Computed values

When SNF3 in Pnma, no. 62 is calculated with rev-vdW-DF2, the reciprocal of the direction-averaged inverse hole effective mass is 3.172 m_0.
When Pt2CuPbO6 in Cmmm, no. 65 (lattice parameters set to PbPdPt2O6 values) is calculated with DFT-r2SCAN, the average DOS within approximately ±0.2 eV of the Fermi level is 0.418 states/eV per atom, the spin polarization near the Fermi level is -40.12 % and the highest spin magnetic moment among all atomic sites is 0.410 μ_B.